Q: What does optB88-vdW//rev-vdW-DF2 give for Ti–ligand bond scission on N/Ti-terminated TiN(100) (Ti(cyclo[CCHCHCHCHCH])* → Ti* + cyclo[CCHCHCHCHCH]*) (remark: the same calculation in rev-vdW-DF2 missed its lab check; no saddle was found on the path; the top lies below the separated reactants or products)?
A: The energy barrier of the proposed pathway from the adsorbed reactant is 1.60 eV.

Task: estimate the RPBE//rev-vdW-DF2 result for the dissociation of Ru(TMM)(CO)* into Ru(CO)* and TMM* on Ru(10-11) (tmm: trimethylenemethane) (remark: no saddle was found on the path).
Answer: energy barrier of the proposed pathway from the adsorbed reactant 0.75 eV

Task: estimate the optB88-vdW//rev-vdW-DF2 result for the reaction TiHCpCl2* → TiCpCl2* + H* on Al-terminated γ-TiAl(110) (remark: the same calculation in rev-vdW-DF2 missed its lab check; no saddle was found on the path).
Answer: energy barrier of the proposed pathway from the adsorbed reactant 0.01 eV

Task: estimate the optB88-vdW//rev-vdW-DF2 result for the reaction BHOC(CH3)(CHC(CH3)(O))* → BOC(CH3)(CHC(CH3)(O))* + H* on Ir(111) (remark: the same calculation in rev-vdW-DF2 missed its lab check; no saddle, as the path falls straight to the products).
Answer: energy barrier of the proposed pathway from the adsorbed reactant 0.34 eV

Task: estimate the optB88-vdW//rev-vdW-DF2 result for the surface reaction Si3H8* → SiH3SiH2SiH2* + H* on the Si-terminated IrSi(011) surface (axes b < a < c) (remark: the same calculation in rev-vdW-DF2 missed its lab check; it probably has a faster way to split; no saddle was found on the path).
Answer: energy barrier of the proposed pathway from the adsorbed reactant 0.03 eV and E_max(proposed path) − E(gas-phase reactant) -0.60 eV

Task: estimate the rev-vdW-DF2 result for MoO2Br2* → MoOBr2* + O* on Mo(110) precovered with 10.7 NH/nm² (1.12 nm² cell) (remark: this method missed its lab check on clean surfaces' barriers; the layer rearranges into a higher form than its reference, and a lower one may exist; no saddle, and the path may rise further).
Answer: energy barrier of the proposed pathway from the adsorbed reactant 0.56 eV and E_max(proposed path) − E(gas-phase reactant) -2.23 eV

Task: estimate the RPBE//rev-vdW-DF2 result for the decomposition of the HCl adsorbate to Cl and H adatoms on aluminum-terminated RuAl(100) (remark: no saddle was found on the path).
Answer: energy barrier of the proposed pathway from the adsorbed reactant 0.08 eV and E_max(proposed path) − E(gas-phase reactant) 0.03 eV

Task: estimate the optB88-vdW//rev-vdW-DF2 result for CoH(PF3)2* → CoH(PF3)* + PF3* on Al/Co-terminated CoAl(110) (remark: the same calculation in rev-vdW-DF2 missed its lab check; the program warned about an electronic state; no saddle, as the path falls straight to the products; the top lies below the separated reactants or products).
Answer: energy barrier of the proposed pathway from the adsorbed reactant -0.06 eV